First-principles data

[r2SCAN] Lu2MgHfN4 (space group I4/mmm, tetragonal): ΔE_f = -1.84 eV/atom